DFT results

YPt2Zn [P4/mmm] by r2SCAN+SOC → density of states within about 0.4 eV of the Fermi level 0.240 states/eV per atom
Co2Fe7(0001) surface [P-3m1], 21.8 Å slab by r2SCAN → surface energy 3.08 J/m²
SiS [Cmc2_1], 2D form, 1-layer by HSE06+D3 → electron affinity 4.44 eV
Ru2Co2NiAl5 [Amm2], (010) surface, 6.1 Å film by r2SCAN → work function 4.81 eV